First-principles data

Compound & Case & Method & Remark & Shortest Mo-Mo bond length in the cluster [Å] & Distance to the nearest surface Si atom [Å] & Q_Bader of the cluster [e] & Total Hirshfeld spin moment of the cluster [μ_B] & Cluster adhesion energy referenced to the unrelaxed gas-phase cluster in its supported shape (positive means bound) [eV] \\
\hline
cluster of 4 Mo atoms on adsorbate-free Si(100) in the p(2×2) buckled-dimer reconstruction & lowest-energy structure lying parallel to the surface & r²SCAN+rVV10 & an atom lies within the surface; the flat form isn't level & 2.25 & 2.38 & 1.01 & 0.2 & 11.45 \\